Simulation summary

wurtzite ZnO(10-10) face after fluorination to 11.9 F atoms per nm², C atom (in C5HF6O2; bonded to O and 2 C; one of 2 alike) of reacted hexafluoroacetylacetone (enol) (split into C5HF6O2 (on Zn) and H (on O)), coverage 0.75 per nm²
functional: r2SCAN ΔSCF on r2SCAN+rVV10 geometries
remark: not checked against measurements; the surface is metastable, as it has a lower form; other products may be lower
initial-state part of the C 1s shift (relative to C bonded to O and 2 C in gaseous Hhfac, a mean over 2 such atoms): 0.75 eV

pristine Co(0001), C atom (bonded to 2 H and 2 C) of intact adsorbed EtCOOH, coverage 1.19 per nm²
functional: r2SCAN ΔSCF on r2SCAN+rVV10 geometries
remark: not checked against measurements
initial-state part of the C 1s shift (relative to C bonded to 2 H and 2 C in gaseous EtCOOH, after adding the adsorbate-free surface's work function): 1.62 eV

Ru(0001) slab with an ordered (2×2) overlayer of O adatoms in threefold hcp positions (¼ monolayer), C atom (bonded to 3 H and Si; one of 3 alike) of intact adsorbed SiMe3(OH), coverage 0.99 per nm²
functional: r2SCAN ΔSCF on r2SCAN+rVV10 geometries
remark: not checked against measurements
initial-state part of the C 1s shift (relative to C bonded to 3 H and Si in gaseous SiMe3(OH), after adding the adsorbate-free surface's work function): 1.06 eV

amorphous HfO2 with 6.7 OH per nm², C atom (bonded to O and 2 C; one of 2 alike) of intact adsorbed acetylacetone (enol), coverage 0.84 per nm²
functional: r2SCAN ΔSCF on r2SCAN+rVV10 geometries
remark: not checked against measurements; one small patch, and a learned potential made the glass
initial-state part of the C 1s shift (relative to C bonded to O and 2 C in gaseous Hacac, C-O 1.25 Å, C-C 1.43 to 1.50 Å): 0.78 eV